reaction NH3* + O* → NH2* + OH* on the Mo(110) surface; RPBE//rev-vdW-DF2 (remark: the barrier may be too low, as DFT didn't follow the whole path; a lower minimum lies just before the saddle); activation energy relative to the separately adsorbed reactants: 1.04 eV
conversion of the ring substituent CH(CH3)2 to C(CH3)2 in adsorbed cyclo[C(CH(CH3)2)CH(O)CHC(CH2)CHCH] by O*, with formation of OH*, on Ru(0001); rev-vdW-DF2 (remark: this method missed its lab check); activation energy relative to the separately adsorbed reactants: 1.66 eV
reaction N2H4* + F* → NH2NH* + HF* on the Rh(111) surface; RPBE//rev-vdW-DF2 (remark: a lower minimum lies just before the saddle; the top lies below the separated reactants or products); activation energy relative to the separately adsorbed reactants: -0.20 eV
reaction Ir(C2H4)2(acac)* + O* → Ir(CH3C(O)CC(CH3)O)(C2H4)2* + OH* on Ir(211), acac: acetylacetonate; r2SCAN+rVV10//rev-vdW-DF2 (remark: the same calculation in rev-vdW-DF2 missed its lab check); activation energy relative to the separately adsorbed reactants: 1.80 eV
the reaction AlH(CH3)2* + RhCl(CO)2* → AlH(CH3)2Cl* + Rh(CO)2* on Al/Rh-terminated RhAl(110); r2SCAN+rVV10//rev-vdW-DF2 (remark: the same calculation in rev-vdW-DF2 missed its lab check; a bond is so stretched that an adsorbate may be little more than its pieces; the barrier may be far too high, as the path may not begin at the reactant's lowest pose); activation energy relative to the separately adsorbed reactants: 0.44 eV